DFT results

| formula | symmetry | system | observed | method | remark | result |
|---|---|---|---|---|---|---|
| trigonal CdZnS₂ | P3m1, no. 156 | bromine dopant on a sulfur site (Br_S) (next to 3 Cd and 1 Zn), site fraction 1/18 | - | DFT (PBEsol) | - | lattice parameter a 3.958 angstrom; c 6.605 angstrom; average bond length at the dopant site (4 nearest neighbors) 2.733 angstrom; relative change in volume per atom 2.188 % |
| HfZrTi2O8 | Cmm2 | P substituting for O (site 2 of 4), 12.5% P | - | DFT (PBE) | - | total magnetization of the cell 1 Bohr magnetons; largest atomic spin magnetic moment 0.828 Bohr magnetons |
| cubic MgCuCr₄Se₈ | F4̄3m, no. 216 | - | - | PET-OMat-S (machine-learned potential) | - | incompressibility 68 GPa |
| trigonal TlInN₂ | P3m1, no. 156 | neutral nitrogen self-interstitial (Nᵢ), supercell of 32 atoms | - | DFT (PBEsol) | doubtful: the moment doesn't fit the electron count, so bands are partly filled on this k-mesh | total magnetization of the cell 1.725 Bohr magnetons; largest atomic spin magnetic moment 0.325 Bohr magnetons |
| hexagonal ZnTe | P6₃mc, no. 186 | (112̄0) slab, 4.3 Å thick | ZnTe (zincblende, F-43m): electron affinity 3.53 eV (300 K) | DFT (PBE) | - | electron affinity 2.93 eV |
| monoclinic HfSnS₂Se₂ | Pm, no. 6 | 2D sheet, 2L | - | DFT (r2SCAN) | doubtful | E_vac − EF 6.08 eV |
| hexagonal RhCo | P6̄m2, no. 187 | - | - | DFT (PBEsol) | - | volume 12.3 Å³/atom |
| tetragonal Hf₂N₂O | I4/mmm, no. 139 | (101) slab, 3.7 Å thick | - | TPSS | doubtful: it includes the strain energy of another functional's geometry | surface formation energy 1.00 J/m2 |
| orthorhombic NbW | Cmme, no. 67 | (010) slab, 9.1 Å thick | - | DFT (LDA) | doubtful: it includes the strain energy of another functional's geometry | surface formation energy 3.08 J/m2 |
| GaB2Al3N6 | P31m | - | - | PET-MAD-S 1.6 (machine-learned potential) | - | E_f -1.17 eV atom⁻¹ |
| tetragonal ZrCuInBi | P4/nmm, no. 129 | (100) slab, 4.2 Å thick | - | DFT (PBE) | - | surface formation energy 0.55 J/m2 |
| rock-salt ZrN | Fm-3m | (001) surface, 11.4 Å film | ZrN (Fm-3m): work function 3.9 eV | DFT (PBEsol) | - | E_vac − EF 2.35 eV |
| LaCuO₂ | - | slab model of the (112̄0) surface, thickness ≈ 8 Å, Al substituted for the outermost La | - | DFT (PBE) | - | calculated minimum direct band gap 2.141 eV |
| HfO2 | - | (001) film, about 8 Å thick | - | DFT (PBE) | - | ionisation energy 7.26 eV |
| monoclinic GeCSi₆ | Cm, no. 8 | - | - | MACE-MPA-0 (machine-learned potential) | - | E_f 0.19 eV atom⁻¹ |
| hexagonal HfZr | P6̄m2, no. 187 | - | - | DFT (LDA) | - | density of states within about 0.2 eV of the Fermi energy 0.935 states/eV per atom; ⟨vF⟩ 2.965 10⁵ m/s |
| rhombohedral TiHfCN | R3m, no. 160 | (112̄0) slab, 4.7 Å thick | - | DFT (r2SCAN) | - | density of states within about 0.2 eV of the Fermi energy 0.287 states/eV per atom |
| cubic Rb₂SbBr₆ | Fm3̄m, no. 225 | - | - | DFT (PBEsol) | doubtful | density of states within about 0.4 eV of the Fermi energy 0.234 states/eV per atom |
| orthorhombic Ge₅Si | Imm2, no. 44 | - | - | DFT (PBE) | - | calculated band-gap energy 0.35 eV |
| In2GaP2As | P3m1 | neutral In-on-As antisite, 24-atom cell | - | DFT (r2SCAN) | - | average outward displacement of the defect's nearest neighbors 0.118 angstrom; displacement d_max of the most displaced host atom 0.205 angstrom |
| monoclinic PtPdTe₄ | P2₁/c, no. 14 | (001) slab, 9.8 Å thick | - | PET-OMAD-S (machine-learned potential) | - | surface formation energy 0.34 J/m2 |
| monoclinic SnNbVS₆ | Cm, no. 8 | neutral sulfur vacancy (Vac_S) (next to 2 Nb and 1 Sn), supercell size: 27 atoms, reference: pure elements | - | PBE+D3(BJ) | - | defect formation energy 1.81 eV |
| trigonal HfTi₂N₃ | P3̄m1, no. 164 | selenium dopant on a nitrogen site (Se_N) (next to 3 Hf and 3 Ti), site fraction 1/12 | - | DFT (PBE) | doubtful | substitution energy E_sub 4.90 eV |
| zinc-blende BP | F-43m | (110) surface, 9.6 Å film | - | r2SCAN+D4 | - | electron affinity 5.04 eV |
| Si5C4Ge | Imm2 | B substituting for C (site 1 of 2), 12.5% B | - | DFT (r2SCAN) | - | lattice parameter a 3.151 angstrom; length of lattice vector b 16.50 angstrom; c 4.671 angstrom; average bond length at the dopant site (4 nearest neighbors) 1.969 angstrom; relative change in volume per atom 1.931 % |
| rhombohedral Ag₂TaSbO₆ | R3̄, no. 148 | - | - | AM05 | - | volume 12.1 Å³/atom |
| triclinic SnGe₃Si₈ | P1, no. 1 | neutral silicon vacancy (V_Si) (site 5 of 8), supercell of 24 atoms | - | DFT (r2SCAN) | - | average outward displacement of the defect's nearest neighbors -0.582 angstrom; displacement d_max of the most displaced host atom 2.124 angstrom |
| MgCdSe2 | P3m1 | neutral Se-on-Mg antisite, 36-atom cell, from the pure elements | - | DFT (r2SCAN) | - | defect formation energy 4.74 eV |
| orthorhombic ScNbSi₂ | Pmn2₁, no. 31 | - | - | PET-OMat-S+D3(BJ) (machine-learned potential) | - | incompressibility 145 GPa |
| O3-NaScO₂ | - | - | - | DFT (LDA) | - | calculated band-gap energy 3.93 eV |
| rutile TiO₂ | - | (110) slab, 13.0 Å thick | TiO2 (rutile, P42/mnm): mean surface energy 2.2 J/m² (anhydrous surface) | r2SCAN+rVV10 | - | surface formation energy 0.83 J/m2 |
| trigonal BeZn₂S₃ | P3m1, no. 156 | (112̄0) slab, 7.3 Å thick | - | DFT (r2SCAN) | - | electron affinity 2.91 eV |